{"compound": "tetragonal rutile SnO₂", "system": "N–Al defect pair (N(O)–Al(Sn))", "method": "r²SCAN", "metastable ε(2+/1+) − Ev [eV]": 0.70}
{"compound": "(101̄0)-oriented beta-Ti₆Sn₅ surface", "system": "terminated by 2 Sn over 2 Ti", "method": "r²SCAN", "WF [eV]": 4.50}
{"compound": "La3CuO6", "space_group": "P2/m", "system": "(001) surface, ending in half a plane of LaO2 over La, from the bulk band edges", "method": "r²SCAN", "electron affinity (EA) [eV]": 4.16}
{"compound": "(101̄)-oriented Cs₃AlP₂ surface", "space_group": "P2₁/c", "system": "terminated by Cs over Cs and 2 Cs, from the bulk band edges", "method": "r2SCAN+rVV10", "ionization potential [eV]": 1.84}
{"compound": "Ag2In2Se3S", "space_group": "C2", "system": "(110) surface, ending in S over In, from the bulk band edges", "method": "r2SCAN+rVV10", "electron affinity (EA) [eV]": 5.25}
{"compound": "monoclinic Bi₄Ti₃O₁₂", "system": "Bi vacancy defect (Vac(Bi)), site 2a at 0.45 0.25 0.74, in the growth that favours it most", "method": "r2SCAN with HSE06 band edges", "formation energy at the VBM for charge state +3 [eV]": 2.39, "formation energy at the VBM for charge state -3 [eV]": 6.43}
{"compound": "(111)-oriented antifluorite Be₂C surface", "system": "terminated by Be over C", "method": "r²SCAN", "half the trace of the surface stress tensor (tensile positive) [N/m]": 3.2}
{"compound": "InGa₂N₃", "space_group": "Cmc2₁", "system": "substitutional vanadium impurity at the Ga site", "method": "r2SCAN with HSE06 band edges", "remark": "further charges may be stable", "ε(2+/1+) − Ev [eV]": 1.44, "Ec − ε(2+/1+) [eV]": 0.72}
{"compound": "(0001)-oriented Sc₃PtAl₃Ge₂ surface", "space_group": "P6̄2m", "system": "terminated by Al₃Ge₂ over Sc₃Pt and, on the other side, terminated by Sc₃Pt over Al₃Ge₂", "method": "r²SCAN", "mean surface excess energy per unit area [J m⁻²]": 1.85, "average tensile surface stress (τ11 + τ22)/2 [N/m]": 2.1}
{"compound": "(101̄)-oriented C₁₃H₁₃AgN₄O₃S surface", "space_group": "P1̄", "system": "terminated by 2 H over C₂H and C₃H", "method": "r2SCAN+rVV10", "surface energy σ [J m⁻²]": 0.13}
{"compound": "Y2FeCoGe2C", "space_group": "Cm", "system": "(100) surface, ending in half a plane of Y over Ge and Co", "method": "r²SCAN", "WF [eV]": 3.51}
{"compound": "(103)-oriented BaMg₂Ge₂ surface", "space_group": "I4/mmm", "system": "terminated by Mg over Ge", "method": "r²SCAN", "displacement of surface magnesium atoms away from the middle of the slab [Å]": -0.20}
{"compound": "InSiO₃", "space_group": "P3̄1m", "system": "substitutional Cl impurity at the O site (Cl(O))", "method": "DD-RSH-CAM", "ε(1+/0) − Ev [eV]": 4.51, "donor ionization energy (1+/0) [eV]": 1.26, "acceptor ionization energy (0/1−) [eV]": 5.09, "Ec − ε(0/1−) [eV]": 0.68}
{"compound": "(010)-oriented DyMn₂O₅ surface", "space_group": "Pbam", "system": "terminated by Mn over O and, on the other side, terminated by Dy over 2 O", "method": "r2SCAN+U", "mean surface excess energy per unit area [J m⁻²]": 1.77, "offset of the empty surface band minimum below the bulk CBM [eV]": 0.98, "average tensile surface stress (τ11 + τ22)/2 [N/m]": 0.7}
{"compound": "VNi3Al2", "space_group": "P4/mmm", "method": "r²SCAN", "net magnetization [μB per atom]": 0.00}
{"compound": "(110)-oriented Ti₃Te surface", "space_group": "I4̄", "system": "terminated by Ti over Ti and Ti", "method": "r²SCAN", "half the trace of the surface stress tensor (tensile positive) [N/m]": 0.0}
{"compound": "Ca4TiN4", "space_group": "P-1", "system": "Co on Ti's site", "method": "HSE06", "ε(1−/2−) − Ev [eV]": 2.17, "Ec − ε(1−/2−) [eV]": 0.32}
{"compound": "(101̄0)-oriented LaScGa₂Al₂ surface", "space_group": "P3̄m1", "system": "terminated by a half-occupied layer of LaSc over GaAl", "method": "r²SCAN", "surface energy σ [J m⁻²]": 1.32}
{"compound": "(0001)-oriented Sc₂Fe₃Si surface", "space_group": "P6₃/mmc", "system": "terminated by a half-occupied layer of Si over Sc", "method": "r²SCAN", "displacement of surface silicon atoms away from the middle of the slab [Å]": -0.15}
{"compound": "(101̄1)-oriented Ba₂LaFe₃O₉ surface", "space_group": "P3̄m1", "system": "terminated by a half-occupied layer of FeO₂ over Ba, from the bulk band edges", "method": "r²SCAN", "ionization potential [eV]": 4.38}
{"compound": "(111̄)-oriented Ta₅Se₈ surface", "space_group": "C2/m", "system": "terminated by Se over Se and TaSe₂", "method": "r²SCAN", "sphere-integrated magnetic moment of the topmost tantalum atoms [Bohr magnetons]": 0.03}
{"compound": "zinc-blende AlAs", "system": "Zn diffusing interstitially, q=0", "method": "RPA+ on HSE06's orbitals", "remark": "In earlier runs, with structures that HSE06 relaxed itself, its barrier was 0.97 eV, so r2SCAN's may not suit this or the later methods", "activation energy for 3D migration [eV]": 1.04}
{"compound": "BaAu2F12", "space_group": "P-4m2", "method": "r2SCAN+rVV10", "calculated energy band gap of an isolated layer [eV]": 2.74, "calculated monolayer bandgap with SOC [eV]": 2.60}
{"compound": "c-In₂O₃", "system": "F–C defect pair (F(O)–C(O))", "method": "HSE06", "remark": "C_O–F_O(+7) may not be converged; C_O(+6) may not be converged", "complex binding energy for C(O)[6+] + F(O)[1+] → (C(O)-F(O))[7+] (positive means attraction) [eV]": -1.83}
{"compound": "C₈H₁₂Br₂O₄", "space_group": "P2₁/c", "system": "substitutional F impurity at the O site (F(O)), site 4e at 0.45 0.14 0.26", "method": "HSE06", "ε(1+/0) − Ev [eV]": 2.45, "donor ionization energy (1+/0) [eV]": 3.23, "acceptor ionization energy (0/1−) [eV]": 3.68, "Ec − ε(0/1−) [eV]": 2.00}
{"compound": "(0001)-oriented BaAg₂ surface", "space_group": "P6/mmm", "system": "terminated by Ba over 2 Ag", "method": "r²SCAN", "WF [eV]": 2.39}
{"compound": "cubic pyrochlore Y₂Ge₂O₇", "system": "antisite Y on the Ge sublattice (Y(Ge))", "method": "HSE06", "remark": "further charges may be stable", "ε(1+/0) − Ev [eV]": 0.18, "donor ionization energy (1+/0) [eV]": 5.01, "acceptor ionization energy (0/1−) [eV]": 0.90, "Ec − ε(0/1−) [eV]": 4.28}
{"compound": "ZnSe₀.₉₆₄O₀.₀₃₆", "space_group": "F4̄3m", "system": "chemically disordered alloy", "method": "r²SCAN", "enthalpy of mixing [meV atom⁻¹]": 17.4, "alloy interaction parameter [eV per shared site]": 0.992, "calculated density [g/cm^3]": 5.31, "volume in excess of the Vegard's law prediction [%]": -0.2}
{"compound": "(110)-oriented Cu₃SbSe₄ surface", "space_group": "I4̄2m", "system": "terminated by Se over 2 Cu and, on the other side, terminated by CuSbSe₂ over Se", "method": "r²SCAN", "mean surface excess energy per unit area [J m⁻²]": 0.31, "average tensile surface stress (τ11 + τ22)/2 [N/m]": 0.6}
{"compound": "TiV₃N₄", "space_group": "Pm3̄m", "system": "neutral Ti vacancy defect (Va(Ti)), Ti-rich", "method": "r²SCAN", "formation energy before geometry optimization [eV]": 5.06, "total magnetic moment change ΔM [Bohr magnetons]": 0.2}
{"compound": "BiInO₃", "space_group": "Pna2₁", "system": "substitutional N impurity at the O site (N(O)), site 4a at 0.05 0.61 0.46, in the growth that favours it most", "method": "r2SCAN with HSE06 band edges", "remark": "further charges may be stable", "formation energy at the VBM for charge state 0 [eV]": 3.48, "formation energy at the VBM for charge state -1 [eV]": 4.62}
{"compound": "(101̄)-oriented C₁₆H₂₀Cl₂FeMnN₆O₂ surface", "space_group": "P1̄", "system": "terminated by 3 H over H, from the bulk band edges", "method": "r2SCAN+rVV10", "electron affinity (EA) [eV]": 1.66}